First-principles data

Within r2SCAN+rVV10, CaPbSe₂ [P4/mmm, no. 123] is found to have a total magnetic moment per atom of 0.00 μB/atom.
Within DFT (r2SCAN), BaReIrB₂ [I4̄m2, no. 119] is found to have a total magnetic moment per atom of 0.00 μB/atom.
Cs3CuSiSe4 [Cm] was studied in DFT (r2SCAN), where its total magnetic moment per atom equals 0.00 μB/atom.
Within DFT (r2SCAN), skutterudite NiSb₃ is found to have a total magnetic moment per atom of 0.00 μB/atom.
BaPb2F6 [P-62m] was studied in r2SCAN+rVV10, where its total magnetic moment per atom equals 0.00 μB/atom.
Within r2SCAN+U, NaCuO₂ [Cmcm, no. 63] is found to have a total magnetic moment per atom of 0.00 μB/atom.
Within DFT (r2SCAN), Na2HoF5 [C222] (remark: 4f moments left out) is found to have a total magnetic moment per atom of 0.00 μB/atom.
SeO₂ [Ama2, no. 40] was studied in r2SCAN+rVV10, where its total magnetic moment per atom equals 0.00 μB/atom.